DFT results

| Compound | Case | Functional | Remark | Most stable charge state for EF at the bixbyite In2O3 VBM [e] | Most stable charge state for EF at the bixbyite In2O3 CBM [e] |
|---|---|---|---|---|---|
| vacant O site near the interface of amorphous Al2O3 on bixbyite-phase In2O3(001) | 7.3 Å into the bixbyite In2O3 from interface 1, at a site bonded to 4 In | HISS | one site in one model; shallow levels aren't counted | 2 | 0.00 |